Computed values

Zr3Bi [I-4] | DFT-r2SCAN | C16: 1.6 GPa
Fe2Pt [Pnma] | DFT-r2SCAN | formation energy: -0.21 eV/atom
monoclinic Pd8Sb2P [#12] | DFT-r2SCAN | resistivity–mean free path product along the worst axis: 30.0 ×10⁻¹⁶ Ω m²
TlOsOCl4 [C2/m] | DFT-HSE06 | calculated electronic band gap: 1.03 eV
orthorhombic Sc2IrAgGa4 [#38] | DFT-r2SCAN | D(E_F) with spin-orbit interaction: 0.39 per eV per atom
tetragonal Y2Sc2BiP [#107] | DFT-r2SCAN | volume: 24.0 Å3/atom
C2H8N2 [P21/c] | r²SCAN+rVV10 | formation energy: -0.21 eV/atom
monoclinic Ca2Zn2Ga [#12] | DFT-r2SCAN | electronic density of states at the Fermi level N(E_F): 0.53 per eV per atom